rhombohedral Sc2TiVO6 [R3], v_Sc (q = 0) (site 2 of 2), 40-atom cell, μi = μi(pure element)
functional: HSE06
remark: not the ground state; doubtful: it includes the strain energy of another functional's geometry
ΔEf: 5.56 eV

tetragonal ordered Ta0.5Nb0.5C [I41/amd], (101) surface, 8.0 Å thick
functional: r2SCAN
DOS within ~0.2 eV of EF: 0.350 states/eV per atom

rhombohedral LaYPS [R3m], (11-20) surface, 8.1 Å thick
functional: HSE06
theoretical bandgap: 0.00 eV

rhombohedral LaCuO3, Ba_La, 1 out of 8
functional: PBEsol+U
DOS within ~0.4 eV of EF: 0.266 states/eV per atom

Hf6AgSb2, (10-10) slab, about 13 Å thick, orientation given in the ordered crystal's axes, with scandium in place of the outermost hafnium
functional: r2SCAN
workfunction: 3.67 eV

AgGe2As3 [Cc]
functional: vdW-DF-cx
remark: doubtful: it includes the strain energy of another functional's geometry
formation energy from the elements: 0.10 eV/atom

ZrTi2TaN4 [P2/m]
functional: r2SCAN
DOS within ~0.4 eV of EF: 0.408 states/eV per atom

VMoO5 [P4/n], La substituting for Mo, 1 in 4
functional: HSE06
remark: doubtful
substitution energy: -0.53 eV

cubic HfNiPdSn [F-43m]
functional: PET-OMat-S (machine-learned potential)
V/N: 16.8 Å^3/atom

tetragonal Pd4SiP [I41/amd], (110) surface, 6.0 Å thick
functional: MS-PBEl
remark: doubtful
DOS within ~0.2 eV of EF: 0.467 states/eV per atom

orthorhombic TiCuAl [Amm2], Cu_Ti (q = 0) (next to 5 Al, 7 Cu and 4 Ti), 36-atom cell, μi = μi(pure element)
functional: GAM
remark: doubtful: it includes the strain energy of another functional's geometry
ΔEf: 0.62 eV

ZrRhAs [F-43m]
functional: HSE06
bulk modulus: 167 GPa

monoclinic WMo2Se3Te3 [Cm], atomically thin sheet, 2 layers thick
functional: HSE06+D3
remark: doubtful
VBM depth below vacuum: 4.90 eV

triclinic Ag3AuO6 [P1]
functional: r2SCAN
V/N: 12.7 Å^3/atom

trigonal Sn3As2S6 [P-3], (10-11) surface, 13.2 Å thick
functional: r2SCAN
γ_surf: 0.03 J/m²

triclinic In3GaNAs3 [P1], Si_Ga, 1 out of 4
functional: PBEsol
DOS within ~0.4 eV of EF: 0.123 states/eV per atom

V2Ti2O7 [P-1]
functional: PBEsol+U
total magnetic moment per atom: 0.36 μ_B/atom

monoclinic Mg2Y6C [C2/m], (001) surface, 11.4 Å thick
functional: PBEsol
theoretical bandgap: 0.00 eV

BaCuBi [P63/mmc], Sn substituting for Bi, 1 in 8
functional: optB88-vdW
substitution energy: 0.50 eV

VNbCSn [P-3m1], Mo substituting for V, 1 in 8
functional: r2SCAN
DOS within ~0.4 eV of EF: 0.599 states/eV per atom

tetragonal U2Ru2Sn [P4/mbm], Pb_Sn, 1 out of 6
functional: r2SCAN
lattice constant a: 7.547 angstrom
cell length c: 3.460 angstrom
average distance from the dopant site to its 4 nearest neighbors: 2.972 angstrom
ΔV/V (per-atom volumes): 0.352 %

trigonal HgBiAs [P3m1], (11-20) surface, 10.2 Å thick
functional: MS-B86bl
theoretical bandgap: 0.51 eV

monoclinic Cu7Al3 [C2/m], (110) surface, 14.3 Å thick
functional: LDA
remark: doubtful: it includes the strain energy of another functional's geometry
γ_surf: 1.93 J/m²

SrSeO3 [P21/m], (100) surface, 16.9 Å film
functional: HSE06
electron affinity χ: 0.73 eV

rhombohedral K3Na3AsP2H3 [R3]
functional: PBEsol
bulk modulus: 18 GPa

trigonal TlAlMo2O8 [P-3m1], V_O (q = 0) (1-fold site), 36-atom supercell
functional: GW (G₀W₀@r2SCAN)
theoretical HOMO-LUMO gap: 3.626 eV

cubic AuZnGe [F-43m]
functional: HSE06
DOS within ~0.2 eV of EF: 0.253 states/eV per atom
Fermi velocity averaged over the Fermi surface: 12.15 10⁵ m/s

Sr5Ag3 [Fmmm], neutral Ag interstitial, 32-atom cell
functional: r2SCAN
maximum atomic displacement in the host lattice: 0.782 angstrom

triclinic ordered Sn0.2Ge0.6Si0.2 [P1], Sn_Ge (q = 0) (next to 1 Si and 3 Sn), 30-atom cell, μi = μi(pure element)
functional: r2SCAN
ΔEf: 0.60 eV

tetragonal NbW5Ga2 [P-4m2]
functional: PBEsol
formation energy from the elements: -0.04 eV/atom

rhombohedral InSe
functional: HSE12
theoretical largest energy gap near the Fermi level: 1.399 eV
theoretical HOMO-LUMO gap: 1.399 eV
expt.: band gap = 1.32 eV (rhombohedral, indirect)

Cr5B6 [Cmmm]
functional: rev-vdW-DF2
DOS within ~0.4 eV of EF: 0.665 states/eV per atom